DFT results

| Formula | System | Functional | Remark | Base-10 logarithm of the TiN(100)-to-HfO2 uptake rate ratio at 150 °C | Base-10 logarithm of the TiN(100)-to-HfO2 uptake rate ratio at 250 °C | Base-10 logarithm of the TiN(100)-to-HfO2 uptake rate ratio at 350 °C |
|---|---|---|---|---|---|---|
| bare TiN(100) vs. a-HfO2, σ(OH) = 6.7 nm⁻² | initial uptake of tetrakis(dimethylamido)hafnium after the inhibitor pyridine (100 Pa; a layer with a one-molecule gap in each cell wherever it stays), precursor at 10 Pa | transition-state theory on r²SCAN+rVV10 (no better than guessing on published processes) | this method missed its lab check on sticking probabilities; first steps on ideal surfaces, not a film's selectivity; one patch of a glass that a learned potential made; this approach missed its lab check on selectivity; uptake on TiN(100) is rough | -30.5 | -26.9 | -24.4 |